Calculated properties

Crystal	Space group	Method	Effective mass of electrons [mₑ]
trigonal Ba$_2$SrO$_3$	P-3m1	optB88-vdW	0.53
tetragonal K$_2$NaNbSe$_4$	I-42m	HSE06	0.84